Simulation summary

[r²SCAN] lithium niobate-type zinc metagermanate, Zn-site Bi, 1 in 8: unit-cell edge length a = 5.108 Å, lattice constant c = 13.19 Å, avg. dopant–NN distance (3 neighbors) = 2.235 Å, volumetric strain based on volume per atom = 4.764 %
[GGA-PBEsol] zinc-blende manganese mononitride in F-43m, Mn-site Co, 1 in 16: unit-cell edge length a = 4.207 Å, avg. dopant–NN distance (4 neighbors) = 1.863 Å, volumetric strain based on volume per atom = 0.015 %
[vdW-DF-cx] monoclinic Zr2TiS6 in C2/m, two-dimensional (2D) nanosheet, 2 layers: E_vac − E_VBM = 6.20 eV
[r²SCAN] orthorhombic BaLaAuTe3 in Cmcm, neutral Au-on-La antisite, 36-atom cell, from the pure elements: energy of formation = 6.60 eV
[r²SCAN] tetragonal Ti2Ag3 (110) in P4/nmm, 4.7 Å film: WF = 4.22 eV
[r2SCAN+SOC] rhombohedral YScN2 (10-10) in R-3m, 6.7 Å film (remark: doubtful: it includes the strain energy of another functional's geometry): γ_surf = 2.98 J/m2
[GGA-PBEsol] Ti6ZnAs2 in P31m, neutral Ti-on-Zn antisite, 54-atom cell, from the pure elements: energy of formation = 1.11 eV
[GGA-PBEsol] tetragonal Ti5In2Sb in I4/mmm: lowest q = 0 optical phonon frequency ν_opt (minus sign if imaginary) = 101.7 cm^-1
[vdW-DF] cubic Ti3AuH3 in Pm-3n, neutral Ti-on-Au antisite, 28-atom cell: density of states N(E) averaged over approximately EF ± 0.4 eV = 0.564 states/eV per atom
[r²SCAN] orthorhombic CaPdPtGe2 in Cmme: density of states N(E) averaged over approximately EF ± 0.4 eV = 0.450 states/eV per atom
[HSE] Ca3Mg2Al7, (100) film, about 14 Å thick (on the ordered crystal's own axes), with Ga for the outermost Al: calculated E_gap = 0.00 eV
[GGA-PBEsol] Rb3O4F in I4/mmm: lowest q = 0 optical phonon frequency ν_opt (minus sign if imaginary) = 32.95 cm^-1
[r2SCAN+D3(BJ)-ATM] monoclinic CuTi2O5 in C2/c, neutral O vacancy (4-fold site), 32-atom cell: total spin magnetic moment of the cell = 2 μB, highest spin magnetic moment among all atomic sites = 0.515 μB
[r2SCAN+D3(BJ)-ATM] tetragonal BaAgIn6 in P4/mmm: density of states N(E) averaged over approximately EF ± 0.4 eV = 0.312 states/eV per atom
[HSE12] triclinic BaSiTe3 in P-1: calculated E_gap = 2.02 eV
[N12-SX] monoclinic CASN (100) in P21, 9.8 Å film: calculated E_gap = 3.19 eV; vs experiment: bulk CaAlSiN3 (orthorhombic, Cmc21): band gap 4.91 eV
[optB86b-vdW] rutile vanadium dioxide in P42/mnm: density of states N(E) averaged over approximately EF ± 0.4 eV = 0.565 states/eV per atom, electron spin polarization in an energy window around EF = 75.84 %, highest spin magnetic moment among all atomic sites = 1.023 μB
[SOGGA] rhombohedral Sr3Au2 in R-3: density of states N(E) averaged over approximately EF ± 0.4 eV = 0.672 states/eV per atom
[r²SCAN] rhombohedral NbSn2S6 in R-3, neutral Sn-on-Nb antisite, 36-atom cell: density of states N(E) averaged over approximately EF ± 0.4 eV = 0.234 states/eV per atom
[r²SCAN] HfTiCu2Ge4 in P4mm, neutral Hf vacancy, 32-atom cell: density of states N(E) averaged over approximately EF ± 0.4 eV = 0.402 states/eV per atom
[r²SCAN] tetragonal U2N2Te in I4/mmm, N-site C, 1 in 10: density of states N(E) averaged over approximately EF ± 0.4 eV = 0.738 states/eV per atom, electron spin polarization in an energy window around EF = 99.34 %, total spin magnetic moment of the cell = 19 μB, highest spin magnetic moment among all atomic sites = 1.931 μB
[HSE] rhombohedral Mn2Cr3FeO8 in R-3m, neutral Mn vacancy, 28-atom cell (remark: doubtful): calculated maximum gap around the Fermi energy = 1.251 eV
[HSE] trigonal HfZr2Ru3 (10-10) in P-3m1, 11.8 Å film: density of states N(E) averaged over approximately EF ± 0.2 eV = 0.286 states/eV per atom
[GGA-PBEsol] rhombohedral indium sulfide in R-3c, S-site As, 1 in 18 (remark: doubtful: the moment doesn't fit the electron count, so bands are partly filled on this k-mesh): total spin magnetic moment of the cell = 0.625 μB, highest spin magnetic moment among all atomic sites = 0.186 μB